Calculated properties

We ran SevenNet-0 (machine-learned potential) on AlRh6Zr (P4/mmm, No. 123) (-1% biaxial strain in the (001) plane) and found that its energy relative to the unstrained cell is 1.140 meV/atom and its mean in-plane stress, positive in tension is -1.258 GPa.
When Ag3Al5 (Cm, No. 8) (+1% biaxial strain in the (001) plane) is calculated with PET-MAD-S 1.6 (machine-learned potential), the energy relative to the unstrained cell is 1.298 meV/atom and the mean in-plane stress, positive in tension is 1.283 GPa.
When IrBiS (P213) (-1.2% uniaxial strain along [001]) is calculated with DFT (PBEsol), the energy relative to the unstrained cell is 2.139 meV/atom and the uniaxial stress, positive in tension is -2.979 GPa.
When RhPdAs (P-62m) (+1% uniaxial strain along [0001]) is calculated with PET-OMAD-S (machine-learned potential), the energy relative to the unstrained cell is 0.417 meV/atom and the uniaxial stress, positive in tension is 0.940 GPa.
We ran MACE-MPA-0 (machine-learned potential) on ordered La2PtPdAs1.5P0.5 (C2, No. 5) (-2% biaxial strain in the (001) plane) and found that its energy relative to the unstrained cell is 12.75 meV/atom and its mean in-plane stress, positive in tension is -4.722 GPa.
When Mo3Nb4Ni2 (P-3m1, No. 164) (-0.75% uniaxial strain along [1-100]) is calculated with SevenNet-l3i5 (machine-learned potential), the energy relative to the unstrained cell is 0.164 meV/atom and the uniaxial stress, positive in tension is -0.461 GPa.
We ran r2SCAN meta-GGA on SnGeSi4C4 (Cm) (-3.6% biaxial strain in the (010) plane, other dimensions held) (remark: doubtful) and found that its energy relative to the unstrained cell is 49.55 meV/atom.
We ran DFT (PBEsol) on AlTi3 (P63/mmc, No. 194) (+1% biaxial strain in the (11-20) plane) and found that its energy relative to the unstrained cell is 2.209 meV/atom and its mean in-plane stress, positive in tension is 2.225 GPa.
When Fe2Ni9Pt (Cmmm, No. 65) (+3% uniaxial strain along [001]) is calculated with MACE-MPA-0 (machine-learned potential), the energy relative to the unstrained cell is 5.161 meV/atom and the uniaxial stress, positive in tension is 5.072 GPa.
We ran MACE-MPA-0+D3(BJ) (machine-learned potential) on α-BiFeO3 (+1.8% shear strain between [0001] and [11-20]) and found that its energy relative to the unstrained cell is 0.638 meV/atom and its shear stress is 0.885 GPa.
When ordered Ga0.75Al0.25P0.25As0.75 (P3m1, No. 156) (+2% biaxial strain in the (10-10) plane, other dimensions held) is calculated with CHGNet 0.3.0 (machine-learned potential), the energy relative to the unstrained cell is 6.324 meV/atom and the mean in-plane stress, positive in tension is 2.049 GPa.
When B11 CuTi (+2.25% shear strain between [110] and [001]) is calculated with EAM (force field), the energy relative to the unstrained cell is 1.692 meV/atom and the shear stress is 1.649 GPa.